| Formula | Space group | Theory | Maximum on-site magnetic moment [Bohr magnetons] | μ0M [T] | Spin polarization ratio at the Fermi energy (absolute value) [%] | FM stabilisation energy against the most favourable competing order [meV per magnetic atom] |
|---|---|---|---|---|---|---|
| rhombohedral NpTc2 | R-3m | DFT-r2SCAN | 3.30 | 0.61 | 18 | 10 |